Simulation summary

1. rhombohedral PtCo (space group R-3m, no. 166), (11-20) surface plane, 9.3 Å thick: DFT-LDA E_vac − E_F 5.10 eV
2. GeSSe (space group P3m1), sheet, 2 layers: PBE+D3 cleavage energy E_cl 0.33 J/m^2